Calculated properties

potassium in place of an hafnium atom in amorphous Hf$_{41}$Si$_{11}$N$_{48}$, averaged over the different sites by RPBE on r2SCAN geometries (remark: not checked against measurements; a learned potential made the glass; some hops differ from the host atom's; only 2 sites gave a value; sites were chosen for an easy hop of the host's atom) -> vacancy-hop activation energy relative to Hf self-diffusion (migration barrier difference minus binding energy) -1.52 eV